Simulation summary

wurtzite ZnO [P63mc], interstitial Ru / DD-RSH-CAM (remark: a lower state may be missing; less sure for a partly filled d or f shell; a charge may not be stable; the host's gap may be too wide; this method missed its lab check) / (+2/+1) double donor level above the valence band 3.56 eV / (+2/+1) double donor level below the conduction band 0.38 eV / (+1/0) donor level above the valence band 3.66 eV / (+1/0) donor level below the conduction band 0.28 eV
gallium arsenide GaAs, Na_Ga / r2SCAN with HSE06 band edges + a polaron self-interaction correction (remark: spin-orbit coupling matters here, and is left out; may be too deep) / (-1/-2) double acceptor level above the valence band 0.77 eV / (-1/-2) double acceptor level below the conduction band 0.59 eV
bixbyite In2O3 [Ia-3], P on O's site, net spin 1 μB at charge +2 and 0 μB at charge +1 / DD-r2SCAN (remark: it has rearranged away from the named sites; one charge is never the lowest (negative U)) / (+2/+1) double donor level above the valence band 2.05 eV / (+2/+1) double donor level below the conduction band 1.47 eV
orthorhombic hafnium oxide HfO2 [Pca21], Va_O, lowest-energy configuration for each charge state / DD-r2SCAN (remark: its two charges lie on unlike sites or axes; not checked against measurements) / (+2/+1) double donor level above the valence band 4.08 eV / pressure coefficient of ε(+2/+1) − EV -9 meV/GPa / rate of change with pressure of EC − ET for the (+2/+1) level 21 meV/GPa